Calculated properties

Platinum at the tin position in chalcopyrite ZnSnAs2 (1 in 8) was studied in vdW-DF3-opt2 (remark: doubtful: it includes the strain energy of another functional's geometry), where its ΔE_sub equals 0.93 eV.
Gallium at the aluminum position in Nb6PtAl (Pm-3) (1 in 4) was studied in HSE06, where its ΔE_sub equals 0.01 eV.
Hg substituting for In (site 1 of 4) in In4Al3PAs6 (R3m) (1 in 12) was studied in r2SCAN, where its ΔE_sub equals 1.57 eV.
Within PET-OMat-S (machine-learned potential), molybdenum at the rhodium position (12-fold site) in Rh2Al5 (P63/mmc) (1 in 8) is found to have a ΔE_sub of 2.13 eV.